DFT results

When NiKO6I in P312 is calculated with TASK, the theoretical min. direct gap is 1.709 eV.
When CrV4Te4 in I4/m is calculated with HSE06, the theoretical min. direct gap is 0.897 eV.